| Compound | Symmetry | Theory | Result |
|---|---|---|---|
| PdCrBr6 | C2/m | r²SCAN+U+rVV10 | shortest Pd–Br distance 2.45 Å; shortest Cr–Br distance 2.50 Å |
| NiGaS2 | #115 | r²SCAN | magnetization 0.16 T; spin polarization at the Fermi level -100 % |
| FePd4Cu | #65 | r²SCAN | shortest Pd–Cu distance 2.59 Å; shortest Fe–Pd distance 2.60 Å |
| La5RuZn2 | #55 | r²SCAN | ρλ product along the least favorable axis 39.9 ×10⁻¹⁶ Ω m² |
| FrCdAuS2 | #67 | r²SCAN+rVV10 | electron density-of-states effective mass 0.65 m0; conduction-band effective DOS at 300 K 1.3e+19 cm^-3; energy difference between the first and second conduction bands 0.27 eV; hole eff. mass 0.85 m0; m_h* (DOS) 0.93 m0; effective density of states in the valence band at 300 K 2.3e+19 cm^-3 |
| Ba4ZnSi3 | #25 | r²SCAN | shortest Zn–Si distance 2.52 Å; NN Si–Si separation 2.54 Å; shortest Ba–Si distance 3.41 Å; shortest Ba–Zn distance 3.44 Å |
| Ca5BiP2 | #140 | r²SCAN+rVV10 | mean net atomic charge of Ca from Bader analysis 1.34 e; mean net atomic charge of Bi from Bader analysis -2.11 e; mean net atomic charge of P from Bader analysis -2.08 e |
| Ca5Pt2Ge | #140 | r²SCAN | cell volume per atom 26.1 Å³ per atom |
| Rb2TlInF6 | #148 | HSE | theoretical E_g (direct) 5.87 eV; theoretical band gap with SOC 5.33 eV; theoretical minimum vertical band gap in the presence of SOC 5.73 eV |
| Rb3HgMn2Br9 | #164 | HSE | theoretical E_g 1.89 eV |
| Ca2(O2)F5 | Cmmm | HSE | theoretical E_g (direct) 1.28 eV |
| Sr2Cu2ZnO2S2 | #139 | r²SCAN | Cu 3d PDOS per atom integrated over occupied states 9.8; Cu 3d-band center vs. VBM (occupied states) -2.24 eV; Zn 3d PDOS per atom integrated over occupied states 9.9; Zn 3d-band center vs. VBM (occupied states) -6.37 eV; O 2p PDOS per atom integrated over occupied states 5.4; O 2p-band center vs. VBM (occupied states) -3.35 eV |
| CaScAs | I4/mmm | r²SCAN | magnitude of the Sc quadrupole coupling constant 21.0 MHz; highest ν_NQR(Sc) 4.38 MHz; electric field gradient V_zz at As -0.87 ×10²¹ V/m²; As quadrupolar asymmetry parameter η_Q 0.00; magnitude of the As quadrupole coupling constant 6.52 MHz; highest ν_NQR(As) 3.26 MHz |
| C2H4N8O2Rb2 | #14 | HSE | theoretical E_g (direct) 5.69 eV; theoretical band gap with SOC 5.34 eV |
| Ag2ZnGa3 | #12 | r²SCAN | real part of the dielectric function at 633 nm -29; imaginary permittivity ε″ at 633 nm 20 |
| C9H14CuF3O3S | #2 | r²SCAN+rVV10 | first-order pressure coefficient of the electronic gap -41.2 meV/GPa; theoretical bandgap volume deformation potential α_V 0.53 eV; theoretical change in the smallest direct energy gap per unit volumetric strain 0.40 eV; modulus of hydrostatic compression 12.8 GPa |
| NiMn3Cr8S16 | R3m | r²SCAN | effective density of states in the valence band at 300 K 1.9e+20 cm^-3; valence-band separation E_v1 − E_v2 within the VBM spin channel 0.21 eV; energy separation between the spin-up and spin-down valence-band maxima 0.43 eV |
| gamma′-Fe3PtN | - | r²SCAN | Im ε_inter at ħω = 0.5 eV 49; Im ε_inter at ħω = 0.75 eV 36; Im ε_inter at ħω = 1 eV 22; Im ε_inter at ħω = 1.25 eV 20; Im ε_inter at ħω = 1.5 eV 22; Im ε_inter at ħω = 2 eV 18 |
| celecoxib form III (C17H14F3N3O2S) | - | r²SCAN+rVV10 | N 2p PDOS per atom integrated over occupied states 3.6; N 2p-band center vs. VBM (occupied states) -5.07 eV; S 3p PDOS per atom integrated over occupied states 1.6; S 3p-band center vs. VBM (occupied states) -7.53 eV; F 2p PDOS per atom integrated over occupied states 5.2; F 2p-band center vs. VBM (occupied states) -6.29 eV |
| C12H24N2O6S2V | #1 | r²SCAN+rVV10 shifted to the HSE06 gap | long-wavelength index of refraction 1.66; clamped-ion dielectric permittivity ε(∞) 2.76; n(589 nm) 1.68; Δn(λ → ∞) 0.107; optical birefringence at 589 nm 0.114; Abbe number V_d 52 |
| YMgCrS4 | #74 | r²SCAN | bulk modulus K 72 GPa |
| Y5AlSi2 | #140 | r²SCAN | electron population outside the atomic regions per formula unit 0.05 |
| Eu5Sn2As6 | #55 | r²SCAN+rVV10 | unscreened plasma frequency 0.95 eV; root mean square (RMS) electron velocity on the Fermi surface 2.24 ×10⁵ m/s; interconnect figure of merit ρλ 147 ×10⁻¹⁶ Ω m²; plasma frequency along the direction where it is lowest 0.62 eV; maximum plasma energy ħω_p 1.39 eV; product of bulk resistivity and mean free path (ρ_0λ) along the optimal axis 87.6 ×10⁻¹⁶ Ω m² |
| HfPdAl | #189 | r²SCAN | Hf 5d partial density of states at the Fermi level per eV per Hf atom 0.42; Pd 4d partial density of states at the Fermi level per eV per Pd atom 0.11; Al 3p partial density of states at the Fermi level per eV per Al atom 0.12 |